Pt(111) at a terrace loading of 0.9 Cl/nm², etch step *PtCl3 + *Cl → PtCl4(g) (the Pt is an adatom, and takes Cl from the terrace), 1.07 nm² slab cell by r2SCAN+rVV10 (remark: not checked against measurements; its electronic state is in doubt) => activation energy 0.56 eV, reverse barrier from the adsorbed products 0.48 eV